DFT results

Calculations on Ag2VPO6 in C2/m ((100) in-plane biaxial strain of +2%) with RS-DDH yield a computed band gap of 3.80 eV.
With PBEsol+D3, we obtain for silver disilicate in P2/c (remark: doubtful: the cell may not be fully relaxed) a computed band gap of 0.21 eV.
Calculations on Cs4HgP2 in R-3m with B3LYP yield a computed band gap of 1.76 eV.
With hybrid DFT (HSE06), we obtain for Cd4Bi2O in I4/mmm (in the Ca4Bi2O lattice) a computed band gap of 0.00 eV.
Calculations on CO2 in Pnma (started as Pna21) with HSE06+D3 yield a computed band gap of 8.37 eV.
With hybrid DFT (HSE06), we obtain for Co4Al3Ni3 in P3m1 a computed band gap of 0.00 eV.
Calculations on C22H16N2 in P21/c (at 1 GPa) with r²SCAN+D3(BJ) yield a computed band gap of 1.91 eV.
With vdW-DF, we obtain for scheelite-type zirconium orthogermanate (shear strain of +4.5% between the [100] and [001] directions) a computed band gap of 3.99 eV.
With LAK, we obtain for CoPt2Ni3Si6 in P4mm (ε_[110] = -1%, uniaxial) a computed band gap of 0.00 eV.
Calculations on PSiF7 in P-1 with hybrid DFT (HSE06) yield a computed band gap of 5.10 eV.
Calculations on Ca2Pt2GaSn3 in Cm (pressurized to 1.5 GPa) with HISS+SOC yield a computed band gap of 0.00 eV.
Calculations on Cs2SiF6 in Fm-3m (-2% biaxial strain in the (111) plane) with evGW0@PBEsol yield a computed band gap of 11.53 eV.